{"formula": "trigonal ZrTiSnS6", "sg": "P3m1", "case": "neutral Sn self-interstitial, 36-atom cell, from the pure elements", "xc": "r2SCAN+rVV10", "remark": "doubtful: it includes the strain energy of another functional's geometry", "defect formation energy [eV]": 1.08}
{"formula": "monoclinic ZrFe5Ga7", "sg": "Cm", "case": "neutral Fe vacancy (next to 3 Fe and 7 Ga), 26-atom cell, from the pure elements", "xc": "DFT-r2SCAN", "defect formation energy [eV]": 1.14}
{"formula": "ScNbB3", "sg": "Cmcm", "case": "neutral B vacancy (site 1 of 3), 50-atom cell, from the pure elements", "xc": "SevenNet-0 (machine-learned potential)", "defect formation energy [eV]": 2.06}
{"formula": "tetragonal CaLaRh2", "sg": "P4/mmm", "case": "neutral Rh vacancy, 32-atom cell, from the pure elements", "xc": "DFT-r2SCAN", "defect formation energy [eV]": 0.62}